Within r2SCAN+rVV10, RuNi2Cu (R3m) is found to have a DOS within ~0.2 eV of EF of 1.091 states/eV per atom, a mean carrier speed at the Fermi energy of 3.213 10⁵ m/s, a spin polarization near EF of -23.21 % and a maximum local spin moment of 0.715 μB. Within DFT-PBEsol, the (100) facet of cesium gadolinium telluride (CsGdTe4) (#125) (10.2 Å film) is found to have a maximum local spin moment of 6.988 μB. A Ti_i⁰ center in titanium gallium arsenide (Ti10Ga3As3) (#189) (48-atom cell) was studied in r2SCAN+SOC, where its DOS within ~0.4 eV of EF equals 0.705 states/eV per atom. Within DFT-PBEsol, a V_Au⁰ center in Hf-Au-Cu compound HfAuCu4 (#216) (24-atom cell) is found to have a DOS within ~0.4 eV of EF of 0.457 states/eV per atom. Within r2SCAN+SOC, a Nb_Zr center in scandium zirconium tin nitride (Sc3ZrSn2N2) (#156) (1 in 4) (remark: doubtful: it includes the strain energy of another functional's geometry) is found to have a substitutional energy of 1.11 eV. The (110) facet of Au-Cu-Sn compound Au2CuSn4 (#12) (3.9 Å film) was studied in DFT-r2SCAN, where its calculated band gap Eg equals 0.00 eV. LaYPS (R3m) was studied in OFR2, where its DOS within ~0.4 eV of EF equals 0.336 states/eV per atom. Within rMS-RPBEl, zirconium iridium arsenide (ZrIrAs) (#187) is found to have a DOS within ~0.2 eV of EF of 0.210 states/eV per atom and a mean carrier speed at the Fermi energy of 4.499 10⁵ m/s. Within DFT (LDA), iron telluride (Fe2Te) (#164) is found to have a DOS within ~0.4 eV of EF of 1.091 states/eV per atom, a spin polarization near EF of -30.50 % and a maximum local spin moment of 2.345 μB. The (010) facet of Ge2Si5C (#8) (9.2 Å film) was studied in HSEsol (remark: doubtful: it includes the strain energy of another functional's geometry), where its specific surface energy equals 1.05 J m-2. The (010) facet of RuSbAs (#14) (16.1 Å film) was studied in HSEsol, where its EA equals 4.76 eV. Within r2SCAN+rVV10, the (110) facet of Ni-Ga-Al compound Ni3Ga2Al (#123) (6.1 Å film) is found to have a specific surface energy of 1.65 J m-2. A neutral Ru-on-V antisite (site 2 of 2) in V2Ru5Ir (Amm2) (32-atom cell) was studied in DFT-r2SCAN, where its avg. 1NN radial relaxation around the defect (+ outward, − inward) equals 0.006 Å and its maximum displacement of a host atom from its unrelaxed position equals 0.035 Å. A Si_i⁰ center in Si5C (#10) (24-atom cell) was studied in DFT-r2SCAN, where its maximum displacement of a host atom from its unrelaxed position equals 1.185 Å. Within DFT-PBEsol, the (0001) surface of BaPb3 (R-3m) (5.7 Å film) is found to have a work function of 2.74 eV. Within PET-OMAD-S (machine-learned potential), zirconium aluminum nitride (Zr4AlN2) (#63) is found to have a bulk modulus of 154 GPa. Within r2SCAN+SOC, the (110) surface of MgRuRhSi (F-43m) (6.3 Å film) (remark: doubtful) is found to have a DOS within ~0.2 eV of EF of 0.575 states/eV per atom. Within DFT-r2SCAN, sodium barium niobium oxide (NaBaNb2O6) (#65) is found to have a DOS within ~0.4 eV of EF of 0.184 states/eV per atom. Within GFN1-xTB (tight binding), a Se_Zr⁰ center in WC-type ZrSe (#187) (54-atom cell) (remark: doubtful) is found to have a DOS within ~0.4 eV of EF of 2.804 states/eV per atom. GeSiC (I41md) was studied in DFT (LDA) (remark: doubtful: it includes the strain energy of another functional's geometry), where its enthalpy of formation equals 0.41 eV/atom. Within DFT-PBEsol, a Ti_V center in V2AlC MAX phase (#194) (1 in 16) is found to have a DOS within ~0.4 eV of EF of 0.527 states/eV per atom. Within DFT-r2SCAN, the (100) facet of lanthanum bismuth oxide (LaBiO3) (#62) (12.9 Å film) is found to have an EA of 2.71 eV. Within DFT-HSE06, the (001) facet of sodium rhenium fluoride (NaReF6) (#225) (4.2 Å film) is found to have a magnetic moment of 0.25 μB per atom. Within DFT-HSE06, the (11-20) facet of Pb4CdS3Se2 (#160) (6.2 Å film) is found to have a mean nearest-neighbor separation of 2.631 Å, a vertical distance between the film's topmost and bottommost nuclei of 4.338 Å and a closest atom–atom distance of 2.425 Å.